First-principles data

When BaSrF4 (P4/mmm) is calculated with DFT (r2SCAN), the average second-order on-site IFC of Ba atoms is 131 N/m, the average second-order on-site IFC of Sr atoms is 113 N/m and the average second-order on-site IFC of F atoms is 64 N/m. When LiInP2O7 (P21) is calculated with DFT (r2SCAN), the average second-order on-site IFC of Li atoms is 57 N/m, the average second-order on-site IFC of In atoms is 293 N/m, the average second-order on-site IFC of P atoms is 1027 N/m and the average second-order on-site IFC of O atoms is 368 N/m. When spinel Mg₂GeO₄ is calculated with DFT (r2SCAN), the average second-order on-site IFC of Mg atoms is 202 N/m, the average second-order on-site IFC of Ge atoms is 535 N/m and the average second-order on-site IFC of O atoms is 255 N/m. When perovskite PrRhO₃ is calculated with DFT (r2SCAN), the average second-order on-site IFC of Pr atoms is 209 N/m, the average second-order on-site IFC of Rh atoms is 421 N/m and the average second-order on-site IFC of O atoms is 186 N/m. We ran r2SCAN+rVV10 on Ba₂P₂S₆ (No. 14) and found that its average second-order on-site IFC of Ba atoms is 64 N/m, its average second-order on-site IFC of P atoms is 395 N/m and its average second-order on-site IFC of S atoms is 145 N/m. When BaSrCuO₃ (No. 12) is calculated with DFT (r2SCAN), the average second-order on-site IFC of Ba atoms is 115 N/m, the average second-order on-site IFC of Sr atoms is 121 N/m, the average second-order on-site IFC of Cu atoms is 211 N/m and the average second-order on-site IFC of O atoms is 115 N/m. We ran r2SCAN+U on K₆Na₂MnW₆O₂₄·12H₂O (No. 166) and found that its average second-order on-site IFC of K atoms is 38 N/m, its average second-order on-site IFC of Na atoms is 62 N/m, its average second-order on-site IFC of Mn atoms is 430 N/m, its average second-order on-site IFC of W atoms is 790 N/m, its average second-order on-site IFC of O atoms is 356 N/m and its average second-order on-site IFC of H atoms is 271 N/m. We ran DFT (r2SCAN) on Ni₂GaSe₂S (No. 9) and found that its average second-order on-site IFC of Ni atoms is 109 N/m, its average second-order on-site IFC of Ga atoms is 156 N/m, its average second-order on-site IFC of Se atoms is 147 N/m and its average second-order on-site IFC of S atoms is 173 N/m. We ran DFT (r2SCAN) on FeB-type YPt (No. 62) and found that its average second-order on-site IFC of Y atoms is 105 N/m and its average second-order on-site IFC of Pt atoms is 93 N/m. When CoMnCrO₄ (No. 91) is calculated with r2SCAN+U, the average second-order on-site IFC of Co atoms is 180 N/m, the average second-order on-site IFC of Mn atoms is 323 N/m, the average second-order on-site IFC of Cr atoms is 378 N/m and the average second-order on-site IFC of O atoms is 216 N/m. When YCrO₄F (No. 12) is calculated with DFT (r2SCAN), the average second-order on-site IFC of Y atoms is 220 N/m, the average second-order on-site IFC of Cr atoms is 1024 N/m, the average second-order on-site IFC of O atoms is 275 N/m and the average second-order on-site IFC of F atoms is 105 N/m. We ran r2SCAN+rVV10 on CsAgNpS₃ (No. 63) and found that its average second-order on-site IFC of Cs atoms is 31 N/m, its average second-order on-site IFC of Ag atoms is 84 N/m, its average second-order on-site IFC of Np atoms is 189 N/m and its average second-order on-site IFC of S atoms is 102 N/m. When La3InO6 (Cmc21) is calculated with DFT (r2SCAN), the average second-order on-site IFC of La atoms is 194 N/m, the average second-order on-site IFC of In atoms is 290 N/m and the average second-order on-site IFC of O atoms is 135 N/m. When Tl3AsS3 (R3m) is calculated with r2SCAN+rVV10, the average second-order on-site IFC of Tl atoms is 31 N/m, the average second-order on-site IFC of As atoms is 183 N/m and the average second-order on-site IFC of S atoms is 86 N/m. When CuAuF4 (P-1) is calculated with DFT (r2SCAN), the average second-order on-site IFC of Cu atoms is 228 N/m, the average second-order on-site IFC of Au atoms is 238 N/m and the average second-order on-site IFC of F atoms is 106 N/m. We ran r2SCAN+U+rVV10 on C4H6Mn2O6 (P21/c) and found that its average second-order on-site IFC of Mn atoms is 146 N/m, its average second-order on-site IFC of H atoms is 242 N/m, its average second-order on-site IFC of C atoms is 834 N/m and its average second-order on-site IFC of O atoms is 393 N/m.